Q: What does transition-state theory on optB88-vdW//r²SCAN+rVV10 (no better than guessing on published processes) give for the initial uptake of (1-ethyl-1,4-cyclohexadiene)(ethylbenzene)ruthenium after the inhibitor trimethoxy(propyl)silane (100 Pa; a layer with a one-molecule gap in each cell wherever it stays) on TiN(100) (bare) versus OH-terminated a-SiO₂ at 4.1 per nm² (precursor at 10 Pa) (remark: r2SCAN+rVV10 missed its lab check on sticking probabilities; first steps on ideal surfaces, not a film's selectivity; one patch of a glass that a learned potential made; the limits are for a further step that takes 1 s or no time; the reference surface relaxed to a lower form; the slab has a lower form; this approach missed its lab check on selectivity; uptake on SiO2 is rough; uptake on TiN(100) may be too low)?
A: The lower limit of log10 of the uptake rate on TiN(100) over that on SiO2 (250 °C) is 10.4, the lower limit of log10 of the uptake rate on TiN(100) over that on SiO2 (350 °C) is 8.9, the upper limit of log10 of the uptake rate on TiN(100) over that on SiO2 (250 °C) is 12.1 and the upper limit of log10 of the uptake rate on TiN(100) over that on SiO2 (350 °C) is 12.6.